- Si: silicon with 2 Pd and 1 H added, in charge state −1, structure beb3b3: PBEsol energy relative to the starting structure -0.28 eV